Computed values

Formula & Method & Shortest ruthenium-ruthenium distance [angstrom] \\
\hline
the (21-34) twin boundary in hcp Ru & DFT-r2SCAN & 2.41 \\